hydroxylated α-Al2O3(0001), with 15.3 bridging OH per nm², Al atom (bonded to 3 Cl, and to O of the surface) of intact adsorbed AlCl3, coverage 0.73 per nm²; r2SCAN on r2SCAN+rVV10 geometries; Bader atomic charge q(Al) in the electronic ground state 2.41 e; final-state Bader charge of Al, including the core-hole charge 2.65 e; ΔN_Bader of the adsorbate (core-hole state minus ground state, overestimates charge transfer) 0.19
clean NiAl(110) surface, surface Al atom (bonded to 6 Ni and 3 Al, and to O of the adsorbate; 0.1 Å above the adsorbate-free surface's top heavy atom; one of 3 alike) beside reacted O3 (split into 3 × O (on Al and Ni)), coverage 1.08 per nm²; r2SCAN on r2SCAN+rVV10 geometries (remark: other products may be lower); Bader atomic charge q(Al) in the electronic ground state 1.89 e; final-state Bader charge of Al, including the core-hole charge 0.76 e
bare AlN(10-10), surface Al atom (bonded to 3 N, and to O of the adsorbate; 0.1 Å above the adsorbate-free surface's top heavy atom; one of 2 alike) beside reacted acetylacetone (enol) (split into C5H7O2 (on Al and N) and H (on N)), coverage 1.08 per nm²; r2SCAN on r2SCAN+rVV10 geometries (remark: other products may be lower); Bader atomic charge q(Al) in the electronic ground state 2.42 e; final-state Bader charge of Al, including the core-hole charge 2.75 e
uncovered (111) face of aluminum, surface Al atom (bonded to 6 Al, and to Cl of the adsorbate; 0.4 Å above the adsorbate-free surface's top heavy atom) beside reacted SiH2Cl2 (split into ClH2Si (on Al) and Cl (on Al)), coverage 0.91 per nm²; r2SCAN on r2SCAN+rVV10 geometries (remark: other products may be lower); Bader atomic charge q(Al) in the electronic ground state 0.75 e; final-state Bader charge of Al, including the core-hole charge -0.47 e
HfZrO4 (Pc), Al on Hf's site next to F on O's site, polar orthorhombic phase, Hf and Zr in alternate (001) planes, charge 0, on the O site with 2 Hf at 2.04 to 2.13 Å and 1 Zr at 2.17 Å, atom: Al with 5 O at 1.89 to 1.98 Å and 1 F at 1.99 Å, part of the defect; r²SCAN; ground-state q_Bader(Al) 2.53 e
α-gallium(III) nitride, aluminum substitutional on gallium complexed with a hydrogen interstitial, charge +1, atom: Al with 4 N at 1.87 to 1.90 Å, part of the defect; r²SCAN; ground-state q_Bader(Al) 2.41 e
IGZO (InGaZnO4) (P2/m), aluminum substitutional on gallium complexed with an oxygen self-interstitial, Ga and Zn ordered in rows, charge 0, on the O site with 1 Ga at 1.94 Å and 3 In at 2.21 to 2.23 Å, atom: Al with 5 O at 1.83 to 1.90 Å, part of the defect; r²SCAN; ground-state q_Bader(Al) 2.50 e
uncovered (0001) face of ruthenium, Al atom (in C4H10AlO; bonded to O and C, and to 2 Ru of the surface) of reacted AlMe2(OiPr) (split into C4H10AlO (on Ru) and CH3 (on Ru)), coverage 0.99 per nm²; r2SCAN on r2SCAN+rVV10 geometries (remark: other products may be lower); Bader atomic charge q(Al) in the electronic ground state 2.05 e; final-state Bader charge of Al, including the core-hole charge 1.37 e; ΔN_Bader of the adsorbate (core-hole state minus ground state, overestimates charge transfer) 1.52
an extra Al atom in borophosphosilicate glass with three B and two P to 14 Si, charge +3, mean over cells' lowest sites; r²SCAN (remark: the glass is a bond-switching model); Bader charge of Al 2.62 e; total spin magnetic moment 0 μ_B
one Al atom on free-standing monolayer 1H-WSe2 with two Se vacancies, one in each face and as close as they can be, where it lands; r2SCAN+rVV10; Bader charge of Al 0.97 e; Hirshfeld magnetic moment of Al 0.91 μ_B; total spin magnetic moment 3 μ_B; shortest aluminum–tungsten distance 2.68 Å
molybdenum disilicide (MoSi2) (I4/mmm), substitutional Al on the Si site at a stacking fault on the (110) plane, with a shift of 1/4[1-11]; r²SCAN; Bader charge on Al at the site closest to the fault plane 1.98 e; dNN(Al), site closest to fault plane 2.573 Å; QTAIM charge of Al at a site remote from the fault 1.96 e; Al nearest-neighbour distance far from the fault plane 2.574 Å; relaxation volume far from the fault 2.2 Å3
non-crystalline SiO2 carrying 4.1 OH per nm² of surface, Al atom (in CH3Al; bonded to C, and to 2 O of the surface) of the adsorbed product of the step O-H* + O-AlMe2* → (O)2AlMe* + CH4 (earlier: AlMe3 monomer binds at O-H and loses Me as CH4), coverage 0.69 per nm²; r2SCAN on r2SCAN+rVV10 geometries (remark: one small patch, and a learned potential made the glass; the surface is metastable, as it has a lower form; the product may have lower forms); Bader atomic charge q(Al) in the electronic ground state 2.37 e; final-state Bader charge of Al, including the core-hole charge 2.64 e; ΔN_Bader of the adsorbate (core-hole state minus ground state, overestimates charge transfer) 0.34
Si3N4(0001) (β phase, NH2: 6.0 nm⁻², NH: 6.0 nm⁻²), Al atom (bonded to 3 C, and to N of the surface) of intact adsorbed AlEt3, coverage 0.67 per nm²; r2SCAN on r2SCAN+rVV10 geometries; Bader atomic charge q(Al) in the electronic ground state 2.29 e; final-state Bader charge of Al, including the core-hole charge 2.35 e; ΔN_Bader of the adsorbate (core-hole state minus ground state, overestimates charge transfer) 0.17
an extra Al atom in amorphous Y2O3, charge +3, mean over cells' lowest sites; r²SCAN (remark: a learned potential made the glass); Bader charge of Al 2.56 e; total spin magnetic moment 0 μ_B
single interstitial Al atom in a-SiOCN:H with 11% H, charge +2, mean over cells' lowest sites; r²SCAN (remark: the glass is a bond-switching model; charge or spin leaves the guest in some cells); Bader charge of Al 2.33 e; total spin magnetic moment 1 μ_B
bare RuAl(110), Al atom (bonded to 3 C, and to 2 Ru and Al of the surface) of intact adsorbed AlEt3, coverage 1.00 per nm²; r2SCAN on r2SCAN+rVV10 geometries; Bader atomic charge q(Al) in the electronic ground state 2.15 e; final-state Bader charge of Al, including the core-hole charge 1.46 e; ΔN_Bader of the adsorbate (core-hole state minus ground state, overestimates charge transfer) 1.34
NbC (Fm-3m), Al migration by the interstitial mechanism; r²SCAN; Bader atomic charge of aluminum in the transition-state configuration 2.28 e; Al magnetic moment at the saddle point 0.0 μ_B; transition-state relaxation volume 20.1 Å3; nearest aluminum-carbon distance at the transition state 1.83 Å; nearest aluminum-niobium distance at the transition state 2.18 Å
Rh (Fm-3m), Al on Rh's site at the intrinsic stacking fault on (111); r²SCAN; Bader charge on Al at the site closest to the fault plane 2.12 e; dNN(Al), site closest to fault plane 2.669 Å; QTAIM charge of Al at a site remote from the fault 2.12 e; Al nearest-neighbour distance far from the fault plane 2.673 Å; relaxation volume far from the fault -0.2 Å3
bare Ge(100), with buckled dimers (p(2×2)), Al atom (in C2H6Al; bonded to 2 C, and to Ge of the surface) of reacted AlMe3 (split into C2H6Al (on Ge) and CH3 (on Ge)), coverage 0.78 per nm²; r2SCAN on r2SCAN+rVV10 geometries (remark: other products may be lower); Bader atomic charge q(Al) in the electronic ground state 2.10 e; final-state Bader charge of Al, including the core-hole charge 1.50 e; ΔN_Bader of the adsorbate (core-hole state minus ground state, overestimates charge transfer) 1.08
monoclinic HfO2(010) between W(110) electrodes with 5.6 more O per nm², added Al atom (bonded to 6 O at 1.89 to 2.00 Å; 3.0 Å into the monoclinic HfO2(010) from the electrode's outer plane) at Al on Hf's site (3.0 Å into the monoclinic HfO2(010) from the electrode's outer plane) in a stack; r²SCAN (remark: one small model of the interface); net atomic charge of Al from Bader analysis of the ground state 2.60 e; number of extra electrons on the core-ionised atom in bands within approximately 1 eV of the Fermi level 0.02
divanadium nitride (V2N) (P-31m), aluminum interstitial; r²SCAN; Bader charge on Al 0.53 e; atomic magnetic moment of aluminum 0.0 μ_B; relaxation volume 17.3 Å3; closest Al-V contact 2.19 Å
clean NiSi(010) (Pnma setting, b the shortest axis), Al atom (bonded to 3 H and N, and to 2 Ni and Si of the surface) of intact adsorbed AlH3(NMe3), coverage 0.89 per nm²; r2SCAN on r2SCAN+rVV10 geometries (remark: the thin slab distorts; the surface is metastable, as it has a lower form; at best metastable, as a reacted form is lower); Bader atomic charge q(Al) in the electronic ground state 2.20 e; final-state Bader charge of Al, including the core-hole charge 1.62 e; ΔN_Bader of the adsorbate (core-hole state minus ground state, overestimates charge transfer) 1.12
one Al atom on a substrate-free 1T-PtSe2 single layer with an isolated Se vacancy in the upper atomic plane of Se, where it lands from below; r2SCAN+rVV10; Bader charge of Al 1.68 e; Hirshfeld magnetic moment of Al 0.00 μ_B; total spin magnetic moment 1 μ_B; shortest aluminum–selenium distance 2.37 Å
fluorine-passivated Si(100)-2×1 surface with a single F on every dimer atom, Al atom (in AlCl2; bonded to 2 Cl, and to 2 F of the surface) of reacted AlCl3 (split into AlCl2F (with F from the slab, on F) and Cl (on Si)), coverage 0.85 per nm²; r2SCAN on r2SCAN+rVV10 geometries (remark: other products may be lower); Bader atomic charge q(Al) in the electronic ground state 2.44 e; final-state Bader charge of Al, including the core-hole charge 2.72 e; ΔN_Bader of the adsorbate (core-hole state minus ground state, overestimates charge transfer) 0.25